Calculated properties

compound & symmetry & system & theory & remark & result \\
\hline
Sr3La3Si4 & C2 & neutral Si vacancy (site 2 of 3), 30-atom cell & r2SCAN & - & mean density of states in a window of roughly ±0.4 eV centred on E$_{F}$ 0.518 states/eV per atom \\
InIrZrMg(110) surface & F$\bar{4}$3m & 9.3 Å film & SCAN+rVV10 & doubtful: it includes the strain energy of another functional's geometry & surface energy γ 1.81 J m⁻² \\
Ga$_{8}$Ni$_{3}$Ca$_{3}$ & P$\bar{1}$ & substitutional Zn on the Ga site (7-fold site), 1 in 16 & PBEsol & - & energy of substitution 0.39 eV \\
Ba$_{2}$GeNAs & P2$_{1}$/m & - & optPBE-vdW & doubtful: the gap is so narrow that the bands may be crossed or inverted & theoretical band gap 0.06 eV \\
B4PAs2Sb & Pmm2 & S substituting for P, 1 in 8 & AM05 & doubtful: it includes the strain energy of another functional's geometry & energy of substitution 1.97 eV \\
K2TlCl3 & Immm & (001) surface, 6.7 Å film & PBEsol & - & theoretical band gap 3.45 eV \\
Cd3Hg3S4Te2 & P3m1 & - & PBEsol & - & theoretical E$_{LUMO}$ − E$_{HOMO}$ 0.000 eV \\
AlGa$_{2}$Sr & Pnma & substitutional Si on the Al site, 1 in 8 & PBEsol & - & mean density of states in a window of roughly ±0.4 eV centred on E$_{F}$ 0.306 states/eV per atom \\
Cu2Sn3 & P63/mmc & (0001) surface, 12.6 Å film & BEEF-vdW & - & mean density of states in a window of roughly ±0.2 eV centred on E$_{F}$ 0.530 states/eV per atom \\
1T-HfTe2 & P-3m1 & Sb substituting for Te, 1 in 18 & MACE-MPA-0 (machine-learned potential) & doubtful: it includes the strain energy of another functional's geometry & energy of substitution 1.58 eV \\
Ru$_{3}$CoGeSi$_{3}$ & R3 & - & HSE06 & - & theoretical band gap 0.00 eV \\
Bi2Te3-type In2Te3 & R-3m & Ta substituting for In, 12.5% Ta & optB88-vdW & - & mean density of states in a window of roughly ±0.4 eV centred on E$_{F}$ 0.361 states/eV per atom \\
NbHf$_{2}$TiO$_{8}$ & Cmmm & neutral vacancy on the O sublattice (next to 2 Hf and 1 Nb), 24-atom cell & HSE06 & doubtful: the cell's symmetry or starting geometry may have kept it from a lower structure & theoretical largest energy gap near the Fermi level 2.275 eV; theoretical E$_{LUMO}$ − E$_{HOMO}$ 0.287 eV; maximum site-projected spin moment 0.533 μB \\
InScTe$_{3}$ & Cmc2$_{1}$ & - & r2SCAN+rVV10 & - & electron effective mass m* 0.48 m₀ \\
Nb$_{2}$Ta$_{4}$C$_{3}$ & P3m1 & neutral B interstitial, 36-atom cell & PBEsol & - & mean density of states in a window of roughly ±0.4 eV centred on E$_{F}$ 0.344 states/eV per atom \\
W2Ni3IrCo2 & Pm & - & HSE06 & - & theoretical band gap 0.00 eV \\
U$_{2}$N$_{2}$Te(101) surface & I4/mmm & 7.3 Å film & HISS & - & magnetic moment per atom 0.80 μ_B/atom \\
SnVO$_{2}$ & R$\bar{3}$m & substitutional Pb on the Sn site, 25% Pb & SCAN & - & mean density of states in a window of roughly ±0.4 eV centred on E$_{F}$ 0.389 states/eV per atom; spin polarization around the Fermi energy 72.49 %; total magnetic moment per cell 7.803 μB; maximum site-projected spin moment 1.825 μB \\
SiS$_{2}$ & P2$_{1}$/c & substitutional Pd on the Si site, 1 in 12 & B1WC & doubtful & theoretical largest energy gap near the Fermi level 1.659 eV \\
Sc3Zr & P4/mmm & (110) surface, 11.3 Å film & PBEsol & - & surface energy γ 1.33 J m⁻² \\
CuZrGe & P4/nmm & substitutional Pt on the Cu site, 1 in 8 & r2SCAN & - & energy of substitution -0.88 eV \\
PdRb$_{2}$SSe & Cmc2$_{1}$ & - & r2SCAN & - & cell length a 3.733 Å; b lattice parameter 12.37 Å; lattice constant c 12.53 Å \\
AgAuZr$_{2}$ & P4mm & neutral C interstitial, 32-atom cell & r2SCAN+SOC & - & mean density of states in a window of roughly ±0.4 eV centred on E$_{F}$ 0.535 states/eV per atom \\
ordered Sr$_{0.5}$Ca$_{0.5}$IrSi & P4mm & neutral vacancy on the Ca sublattice, 24-atom cell & r2SCAN & - & mean density of states in a window of roughly ±0.4 eV centred on E$_{F}$ 0.454 states/eV per atom \\
Zr$_{3}$Hf$_{3}$CN$_{3}$ & Cm & substitutional vanadium on the Hf site (next to 3 N), 1 in 9 & r2SCAN & - & mean density of states in a window of roughly ±0.4 eV centred on E$_{F}$ 0.448 states/eV per atom \\
FeCoPtNi & I-4m2 & - & HISS & - & theoretical band gap 0.00 eV \\
HgK$_{2}$Cs$_{2}$Sb$_{2}$(11$\bar{2}$0) surface & R$\bar{3}$m & 15.2 Å film & r2SCAN & - & theoretical E$_{g}$^dir 0.876 eV \\
ordered MgZr$_{0.5}$Ti$_{0.5}$ & P4mm & - & PBEsol & - & volume per atom 20.8 Å3/atom \\
Nb$_{5}$Se$_{4}$ & I4/m & substitutional Au on the Nb site (12-fold site), 1 in 15 & HSE06 & - & mean density of states in a window of roughly ±0.4 eV centred on E$_{F}$ 0.399 states/eV per atom \\
TcCs$_{2}$Br$_{4}$I$_{2}$ & I4/mmm & neutral vacancy on the Tc sublattice, 36-atom cell & PBEsol & doubtful: a missing or small moment may come from starting with too little spin, or none & mean density of states in a window of roughly ±0.4 eV centred on E$_{F}$ 0.765 states/eV per atom \\
TaTiVC$_{3}$ & P3m1 & neutral O interstitial, 24-atom cell, from the pure elements & LDA & doubtful: it includes the strain energy of another functional's geometry & formation energy 1.47 eV \\
BeMg$_{3}$Ge$_{4}$P$_{8}$ & C2 & - & HSE06 & - & heat of formation -0.33 eV atom⁻¹ \\